Computed values

With DD-r2SCANH, we obtain for substitutional arsenic on the nitrogen site (7-fold site) in MgCa2Li4Si2N6 (C2/m, No. 12) (16.7% As doping) a calculated widest gap near the Fermi level of 4.125 eV and a calculated gap between filled and empty levels of 4.125 eV.
Calculations on substitutional scandium on the strontium site in orthorhombic SnSrO3 (Pnma, No. 62) (substituted fraction x = 1/8) with HSE06 yield a calculated widest gap near the Fermi level of 3.282 eV and a calculated gap between filled and empty levels of 0.000 eV. When undoped SnSrO3 (orthorhombic perovskite, Pnma) is measured, the band gap is 4.27 eV (indirect).
Calculations on substitutional sodium on the lead site (site 4 of 4) in Pb7STe6 (P-1, No. 2) (substituted fraction x = 1/14) with rMS-RPBEl yield a calculated widest gap near the Fermi level of 0.778 eV and a calculated gap between filled and empty levels of 0.000 eV.
With optB88-vdW, we obtain for substitutional tellurium on the polonium site in TaK3Se2Po2 (Fmm2, No. 42) (substituted fraction x = 1/8) a calculated widest gap near the Fermi level of 1.338 eV and a calculated gap between filled and empty levels of 1.338 eV.